First-principles data

r²SCAN gives B1 Pt6 Y2 in Fm$\bar{3}$m, No. 225 a crystallographic density D$_{x}$ of 15.34 g/cm³, an average nearest-neighbour interatomic distance of 2.332 angstrom, a unit cell dimension a of 8.380 angstrom and an average distance from the Y site to its 12 nearest neighbors of 2.963 angstrom.